When a sheet of Sb4SeSTe4 is calculated with rSCAN (remark: doubtful: it includes the strain energy of another functional's geometry), the E_mix (reference: Sb2SeTe2 and Sb2STe2 sheets of the same type) is -0.907 meV atom⁻¹.